First-principles data

| Formula | Symmetry | System | Theory | Remark | Result |
|---|---|---|---|---|---|
| Ta2Mo3C2N3 | P3m1 | - | SevenNet-l3i5 (machine-learned potential) | - | elastic stiffness constant C44 108.6 GPa; ν (Hill average) 0.317; polycrystalline longitudinal sound velocity 6.349 km s⁻¹; transverse wave speed cT in a polycrystalline solid 3.290 km s⁻¹; ΘD (elastic) 499.0 K |
| CaZrP2O8 | C2/m | on the lattice of SrZrP2O8 | HSE06+BSE | - | binding energy E_bind of the lowest momentum-direct exciton 1.157 eV; lowest dipole-allowed exciton energy 4.584 eV; BSE refractive index at 589 nm 1.811 |
| N2H8AtCl | F-43m | - | DFT-PBEsol | - | total (electronic + ionic) dielectric constant 12.5 |
| Ga3Al2BP6 | P3m1 | - | DFT (LDA) | - | E_f -0.33 eV atom⁻¹ |
| AlB2P2As | Imm2 | under an applied pressure of 2.5 GPa | DFT-PBEsol | - | lowest zone-centre optic mode frequency (negative when imaginary) 102.3 cm^-1 |
| YMn2Ga2C | P4/mmm | - | r2SCAN+rVV10 | - | density of states within about 0.2 eV of the Fermi energy 0.356 states/eV per atom; spin polarization near the Fermi level 37.05 %; maximum local spin moment 2.704 Bohr magnetons |
| YV2Al4 | I4/mmm | - | DFT (LDA) | - | E_f -0.36 eV atom⁻¹ |
| Al3Tl2P3S3 | Pm | - | r2SCAN+SOC | doubtful | orientationally averaged effective hole mass (harmonic average) 1.407 mₑ |